First-principles data

initially bare Al(100), after adsorbing 12.6 N per nm², reaction N(g) → N(surface), 1.27 nm² cell by r²SCAN+rVV10 (remark: this method missed its lab check; a rebuilt layer, which a real surface needn't reach) -> mean reaction energy between zero coverage and this coverage -7.10 eV
clean (101̄0) surface of AlN, Cl atom (bonded to Al of the surface) of reacted Cl2 (split into Cl (on Al) and Cl (on N)), adsorbate coverage of 1.08 per nm² by r²SCAN on r²SCAN+rVV10 geometries (remark: other products may be lower) -> ground-state q_Bader(Cl) -0.82 e, atoms-in-molecules (AIM) charge on Cl with the core vacancy present and its charge counted 0.01 e, increase in the adsorbate's Bader electron population with the core hole (an overestimate of the charge transfer) 0.16
periclase (magnesia), defect pair of an oxygen vacancy and a nitrogen atom occupying an oxygen lattice site, charge +2, spin 1/2, about C2 symmetry, nucleus: O with 6 Mg at 2.07 to 2.17 Å, 2.9 Å from the atom with the most spin, mean of 2 alike by r²SCAN on HSE06 geometries -> C_Q(¹⁷O) -0.72 MHz, integrated spin magnetization in the atom's Voronoi volume 0.022 electrons
polar orthorhombic (Pca21) HfO2 with Nd on 6.25% of the cation sites and compensating vacancies on 1.56% of the O sites, (111) film at +2% biaxial strain, one quasi-random Hf30Nd2O63 cell, uniform polarization reversal through the tetragonal structure by r²SCAN+rVV10 (remark: the tetragonal structure is no minimum here, so the path may pass by others; 4f levels left out) -> volume per cation site (TS) 34.20 Å^3, computed band-gap energy (at the transition state) 3.88 eV